First-principles data

Calculations on monoclinic AlNbTi₂ (Pm, #6) with r²SCAN yield a largest atomic moment of 0.63 μB, a magnetisation of 0.00 T, a size of the spin polarisation at Fermi level of 0.00 % and a lead of parallel spins over the best other order of -9 meV per magnetic atom.

Calculations on Cu3NiO5 (P-1) with r²SCAN+U yield a largest atomic moment of 1.53 μB and a magnetisation of 0.00 T.

With r²SCAN, we obtain for orthorhombic Mn₂O₈Si₃ (P222₁, #17) a largest atomic moment of 3.98 μB, a magnetisation of 0.00 T and a lead of parallel spins over the best other order of -238 meV per magnetic atom.

Calculations on monoclinic FeRuY₅ (Cc, #9) with r²SCAN yield a largest atomic moment of 2.43 μB, a magnetisation of 0.00 T, a size of the spin polarisation at Fermi level of 0.00 % and a lead of parallel spins over the best other order of -43 meV per magnetic atom.

Calculations on NiPd5Te (P4/mmm) with r²SCAN yield a largest atomic moment of 1.38 μB, a magnetisation of 0.00 T, a size of the spin polarisation at Fermi level of 0.00 % and a lead of parallel spins over the best other order of -16 meV per magnetic atom.

Calculations on hexagonal Fe₄O₇Sr (P6₃/m, #176) with r²SCAN+U yield a largest atomic moment of 3.95 μB, a magnetisation of 0.00 T and a lead of parallel spins over the best other order of -282 meV per magnetic atom.

Calculations on trigonal AlCu₂Ta (P3m1, #156) with r²SCAN yield a largest atomic moment of 0.34 μB, a magnetisation of 0.05 T, a size of the spin polarisation at Fermi level of 15 % and a lead of parallel spins over the best other order of 4 meV per magnetic atom.

Calculations on orthorhombic O₄SiV₂ (Fddd, #70) with r²SCAN yield a largest atomic moment of 2.13 μB, a magnetisation of 0.00 T and a lead of parallel spins over the best other order of -148 meV per magnetic atom.

Calculations on orthorhombic LaMoO₆SrTi (Pmmm, #47) with r²SCAN yield a largest atomic moment of 1.12 μB, a magnetisation of 0.00 T and a lead of parallel spins over the best other order of -318 meV per magnetic atom.

Calculations on tetragonal Cs₃O₂Ru (P4₂/mnm, #136) with r²SCANh yield a largest atomic moment of 0.54 μB, a magnetisation of 0.00 T and a lead of parallel spins over the best other order of -2 meV per magnetic atom.

Calculations on Cs3FeI3Br2F (Pc) with r²SCAN+U yield a largest atomic moment of 3.67 μB, a magnetisation of 0.00 T and a lead of parallel spins over the best other order of -10 meV per magnetic atom.

With r²SCAN, we obtain for tetragonal SbTi₂ (I4/mmm, #139) a largest atomic moment of 0.62 μB, a magnetisation of 0.00 T, a size of the spin polarisation at Fermi level of 0.00 % and a lead of parallel spins over the best other order of -15 meV per magnetic atom.